Computed values

a learned potential (on structures that it relaxed and DFT didn't) predicts that MgHf2CoNi2Sb3 (space group P3m1, no. 156) (ion: Mg, by: vacancy, directions: 1) has a diffusion barrier of magnesium vacancies along the easiest route, computed with a machine-learning force field (MLFF) of 1.92 eV.